180° ferroelectric domain wall parallel to (010) in the polar orthorhombic (Pca2_1) phase of ZrO₂, locally Pbca wall with reversed tetragonal pattern and polar layers in register, biaxial strain +1% across the polar axis; HSE06 on r2SCAN+rVV10 geometries (remark: not checked against measurements); calculated band-gap energy (of a single domain, on the supercell's k-mesh) 5.53 eV; calculated band-gap energy (with the walls, on the supercell's k-mesh) 5.42 eV; VBM shift relative to a single domain -0.01 eV; conduction band edge relative to a single domain's -0.12 eV
MoSi2 (I4/mmm), Ag on Si's site; PBEsol on r2SCAN geometries (remark: not checked against measurements; may not be converged with the cell's size); E_sol(Ag), μ_Ag = E_bulk(Ag), μ_Si = E_bulk(Si) 2.87 eV
supported Cu_2 cluster on a (2×1)-reconstructed Si₀.₅Ge₀.₅(100) slab with fully H-capped dimers (one H on each of the two atoms), most stable structure located, not reacted with the substrate; HSE06+D3(BJ)//r2SCAN+rVV10 (remark: the same calculation in r2SCAN+rVV10 missed its lab check; rests on an intact structure that is metastable against reacting with the surface); mean adsorption energy per atom relative to free atoms (positive = exothermic) 2.10 eV
Ca-doped polar orthorhombic Hf₀.₅Zr₀.₅O₂ (Pca2₁) with Ca on 6.25% of cation sites and charge-compensating vacancies on 3.12% of O sites, (001) growth plane, 0% biaxial strain, disorder represented by a single quasi-random Hf₁₅Zr₁₅Ca₂O₆₂ supercell; PBEsol (remark: not checked against measurements); a lattice parameter 5.249 Å; b-axis lattice parameter 5.039 Å; lattice parameter c 5.097 Å
In-Ga-Zn oxide (amorphous, 2:1:2 metal atomic ratio), O atom (bonded to 3 In and 1 Zn at 2.07 to 2.20 Å), melt-quench model no. 3, without defects; r2SCAN with semicore states (remark: such values missed their lab check; a learned potential made the glass); ¹⁷O quadrupolar coupling constant C_Q -2.13 MHz
antipolar orthorhombic (Pbca) Hf0.5Zr0.5O2 with La on 6.25% of the cation sites and compensating vacancies on 1.56% of the O sites, clamped to the polar phase's (001) plane at +3% biaxial strain, in its own lowest orientation, one quasi-random Hf15Zr15La2O63 cell; r2SCAN+rVV10; V/N_cation 34.93 Å^3; σin-plane, mean (+ tensile, − compressive) 9.9 GPa
β-silicon nitride, Mn dopant on a Si site, charge -1, spin 2, about Cs symmetry, nucleus: Si with 4 N at 1.69 to 1.74 Å, 3.04 Å from the atom with the most spin; DD-PBE0 on HSE06 geometries (remark: the isotropic part lacks core polarization); ²⁹Si isotropic hyperfine coupling constant -5.58 MHz; axial component b of the ²⁹Si hyperfine tensor (A∥ = a + 2b) -0.67 MHz
an isolated pair of neutral Cu and I atoms, lowest electronic state found; scalar-relativistic r2SCAN; highest occupied one-electron energy level at an internuclear separation of 1.3 Å -6.85 eV; highest occupied one-electron energy level at an internuclear separation of 1.4 Å -6.55 eV; highest occupied one-electron energy level at an internuclear separation of 1.5 Å -6.34 eV; highest occupied one-electron energy level at an internuclear separation of 1.6 Å -6.19 eV; highest occupied one-electron energy level at an internuclear separation of 1.8 Å -5.99 eV; highest occupied one-electron energy level at an internuclear separation of 2 Å -5.90 eV
gas-phase protolysis Rh(C2H4)2Cp + HI → Rh(C2H4)2I + CpH; transition-state theory with Eckart tunneling on ωB97M-V//ωB97X-D3(BJ) (remark: this method missed its lab check on rates); log10(k∞/k_coll) at 100 °C -14.8; log10(k∞/k_coll) at 200 °C -12.6; log10(k∞/k_coll) at 300 °C -11.2; log10(k∞/k_coll) at 400 °C -10.2
titanium nitride (TiN) (#225), open step edge running parallel to [11-2] on N-terminated (111) terraces, unreconstructed, one layer high, from the vicinal (153) surface with terraces 4.5 Å wide, second lowest-energy edge termination in PBEsol at midway chemical potentials, whose least coordinated atom is N with 2 neighbours, stoichiometric, for the N atom with 3 neighbours within 2.53 Å; PBEsol; atomic shift from the bulk-truncated position perpendicular to the vicinal plane (positive toward the vacuum) -0.15 Å; mean bond-length relaxation (d − d_bulk)/d_bulk -9.3 %
Te-for-S substitution in a freestanding 1T-phase HfS₂ monolayer; HSE06 (remark: such sites, shapes and spins missed their lab check); net spin magnetic moment (q = 0) 0.0 μB; d(Te–Hf) to the nearest neighbour at q = 0 2.90 Å; Bader charge of Te for the defect in charge state 0 -0.89 e
clean NiAl(110) slab, Si atom (in C2H6ClSi; bonded to 2 C and Cl, and to Ni of the surface) of reacted SiMe2Cl2 (split into C2H6ClSi (on Al and Ni) and Cl (on Al and Ni)), adsorbed at a surface density of 1.08 × 10¹⁴ per cm²; r2SCAN ΔSCF on r2SCAN+rVV10 geometries (remark: not checked against measurements; other products may be lower); core-level Si 2p3/2 binding-energy shift (relative to Si bonded to 2 C and 2 Cl in gaseous SiMe2Cl2, after adding the adsorbate-free surface's work function) -2.94 eV; initial-state part of the Si 2p3/2 shift (relative to Si bonded to 2 C and 2 Cl in gaseous SiMe2Cl2, after adding the adsorbate-free surface's work function) -0.22 eV; final-state (screening) part of the Si 2p3/2 shift (relative to Si bonded to 2 C and 2 Cl in gaseous SiMe2Cl2, after adding the adsorbate-free surface's work function) -2.72 eV
clean Ru(0001), HfCl4 adsorbed on a full inhibitor layer of ethanethiol (bound by EtSH → C2H5S* + ½ H2; 6.3 per nm²), less one molecule per cell,, 10 Pa gas pressure, 1.57 nm² cell; transition-state theory on rev-vdW-DF2//r2SCAN+rVV10 (remark: not checked against measurements; with estimated vibrations); lg θeq for molecular adsorption at 250 °C, with no reactions considered -11.5
amorphous Ga-Zn-O with Ga:Zn = 1:2, O atom (bonded to 2 Ga and 1 Zn; 2.72 Å from the defect) at an O vacancy holding two H (charge +2; as one H on metal and a hydroxyl; the missing O was bonded to 1 Ga and 3 Zn; nearest metals Ga at 1.9 Å, Zn at 1.9 Å, Zn at 2.1 Å, Zn at 2.8 Å and Zn at 3.3 Å); r2SCAN (remark: not checked against measurements; a learned potential made the glass; without the cell's charged background, about 0.2 eV higher per unit of positive charge; with the core hole its sign may differ); initial-state contribution to the O 1s binding energy shift from the average over O atoms in the defect-free film 0.18 eV; defect-induced initial-state shift in the O 1s binding energy of the same atom 0.10 eV
second intermediate in the aqueous cleavage of the B-O bond of B(OH)2-OSi(OH)3 (a cluster model of borosilicate glass) by H3PO4 with H3O⁺, 3 further explicit waters, etchant at 1 mol/L, its parts already together, associative path; at this point: adduct; ωB97M-V/SMD//B3LYP-D4; B-O WBO (bond to leaving group) 0.52; intrinsic atomic orbital (IAO) charge on the B center 0.90 e; IAO-derived partial atomic charge on the O being displaced -0.76 e
Sc-O bond breaking by OH⁻(aq) in Sc₂O₃ modeled as a Sc(OH)F(H₂O)-OSc(OH)₂(H₂O) cluster, extra explicit H2O: 3, etchant: 1 mol/L, reaction type: hydrolysis; LC-ωPBE-D3(BJ)/SMD//B3LYP-D4 (remark: this method missed its lab check; the change with temperature is unreliable; the metal has fewer neighbors than in many solids, so may react far more easily than its film; the metal may hold too few waters; ωB97M-V's barriers on metals are below measured ones; forms with a further bridge, which can be much lower, were left out); common logarithm of the transition-state theory (TST) rate per bond per second in 1 molar etchant at 80 °C 6.1
SiHCl₃ adsorbed on CoSi(100) exposing both Co and Si atoms; r2SCAN+rVV10//rev-vdW-DF2 (remark: the same calculation in rev-vdW-DF2 missed its lab check on binding energies; a pose with a barely broken bond is lower; some starts fell apart, so it may be short-lived; the slab's lower magnetic state isn't used); harmonic Gibbs free energy of adsorption at 10 Pa and 200 °C 0.00 eV; harmonic Gibbs free energy of adsorption at 10 Pa and 300 °C 0.25 eV; harmonic Gibbs free energy of adsorption at 10 Pa and 400 °C 0.50 eV
3 atomic planes of N-terminated cubic (rock-salt) TiN(111) sandwiched between two bcc W(110) electrodes, from bottom to top, 10:9:10 cell coincidence, strain no more than 1.3%, close-packed rows aligned; PBEsol + Landauer transport (remark: the same calculation in r2SCAN missed its lab check on sharp joins of pure metals; an idealized interface); specific resistance (resistance × area) 2.53 fΩ m²; mean electron reflectivity 69.3 %; ballistic Landauer conductance per unit area 0.2742 ×10¹⁵ S/m²
alpha-AlF3 (R-3c), interstitial Co, with the pure elements as reservoirs; r2SCAN with HSE06 band edges (remark: a lower state may be missing; not checked against measurements); midgap formation energy 2.99 eV; favoured charge state with the Fermi energy at the middle of the band gap 1 e
amorphous InGaZnO4 of low density (4.75 g/cm³), In atom (bonded to 5 O and 1 H; to 6 O without the defect; 2.12 Å from the defect) at an O vacancy holding one H (charge +1; as H on metal; the missing O was bonded to 3 In; nearest metals In at 1.9 Å, In at 2.1 Å, In at 2.1 Å, Zn at 3.2 Å and Zn at 3.4 Å); r2SCAN (remark: not checked against measurements; a learned potential made the glass; without the cell's charged background, about 0.2 eV higher per unit of positive charge; with the core hole its sign may differ); initial-state contribution to the In 1s binding energy shift from the average over In atoms in the defect-free film 0.60 eV; defect-induced initial-state shift in the In 1s binding energy of the same atom 0.71 eV
gas-phase reaction NbCl4 → NbCl3 + Cl; a collision-limit estimate on ωB97M(2)//PBE0-D3(BJ) (remark: not checked against measurements); maximum possible log10 k∞ at 200 °C, k∞ in s⁻¹ -26.8; maximum possible log10 k∞ at 300 °C, k∞ in s⁻¹ -19.1; maximum possible log10 k∞ at 400 °C, k∞ in s⁻¹ -13.7
Cl atom transfer from adsorbed SiClI to the Si-terminated Mo₃Si(110) surface, leaving SiI*; harmonic transition-state theory on rev-vdW-DF2 (remark: this method missed its lab check on barriers); log10(k1/s⁻¹), forward step, T = 200 °C 7.0; log10(k1/s⁻¹), forward step, T = 300 °C 7.9; log10(k1/s⁻¹), forward step, T = 400 °C 8.6; log10 of the reverse reaction rate per site in s⁻¹ at unit coverages and 300 °C 9.3
gaseous AlMe2(SiCl3), name: dimethyl(trichlorosilyl)aluminium; ωB97M-V//ωB97X-D3(BJ); proportion of Al 3p character in the extra electron's orbital in the optimised anion structure 54 %; proportion of Al 3s character in the extra electron's orbital in the optimised anion structure 16 %; proportion of H 1s character in the extra electron's orbital in the optimised anion structure 5 %; proportion of C 2p character in the extra electron's orbital in the optimised anion structure 4 %; proportion of Cl 3p character in the extra electron's orbital in the optimised anion structure 4 %; proportion of the added electron's orbital lying outside the occupied shells of the free atoms at the optimized anion geometry 9 %
HfO₂/SiO₂ doped with Al on (001)-oriented Si, Si atom (bonded to 4 O at 1.59 to 1.61 Å; 1.4 Å into the amorphous SiO2 from the Si/SiO2 interface at the channel's lower face) in a stack; PBEsol ΔSCF on HSE06 geometries (remark: atoms' shifts narrowly missed their lab check; one small model of the interface; the frozen core made Si's shifts 12% too large in test molecules; includes this model's interface dipole); Si 2p XPS peak shift towards higher binding energy from the average position inside the elemental silicon 3.17 eV; initial-state Si 2p core-level shift with respect to the average line position in the Si interior 1.27 eV; final-state contribution to the Si 2p core-level shift relative to the mean line inside the silicon 1.90 eV